{"formula": "Nb2RuTi3", "sg": "P63/mmc", "xc": "LDA", "density of states within about 0.4 eV of the Fermi level [states/eV per atom]": 0.822}
{"formula": "Ni8Sn3", "sg": "C2/m", "xc": "HSE06", "density of states within about 0.4 eV of the Fermi level [states/eV per atom]": 0.445}
{"formula": "monoclinic TiTa2W8", "sg": "C2/m", "xc": "r2SCAN", "density of states within about 0.4 eV of the Fermi level [states/eV per atom]": 0.528, "shear modulus (Hill average) [GPa]": 107.2, "Young's modulus (Hill average) [GPa]": 284.4, "Poisson's ratio (Hill average)": 0.326, "longitudinal speed of sound in a polycrystal [km/s]": 4.869, "transverse speed of sound in a polycrystal [km/s]": 2.473}
{"formula": "Ti2VIr2CoAl2", "sg": "P-4m2", "case": "P-4m2 order with 33% unlike pairs", "xc": "PBEsol", "density of states within about 0.4 eV of the Fermi level [states/eV per atom]": 0.566, "spin polarisation near the Fermi level [%]": -40.98, "largest spin moment on one atom [μB]": 1.502, "energy relative to the P-4m2 order with 100% unlike pairs [meV/atom]": 66.21}
{"formula": "monoclinic Zn4Pb3SiAs8", "sg": "C2", "xc": "LDA", "density of states within about 0.4 eV of the Fermi level [states/eV per atom]": 0.170}
{"formula": "triclinic C14H8CuP6O2", "sg": "P-1", "case": "at 3 GPa", "xc": "r²SCAN+D3(BJ)", "density of states within about 0.4 eV of the Fermi level [states/eV per atom]": 0.090}
{"formula": "tetragonal Ti5CuNi2", "sg": "I4/mmm", "xc": "r²SCAN+rVV10", "density of states within about 0.4 eV of the Fermi level [states/eV per atom]": 1.444}
{"formula": "Ti6Co5Ir", "sg": "Immm", "xc": "r²SCAN+rVV10", "density of states within about 0.4 eV of the Fermi level [states/eV per atom]": 0.636, "spin polarisation near the Fermi level [%]": 65.31, "largest spin moment on one atom [μB]": 1.469}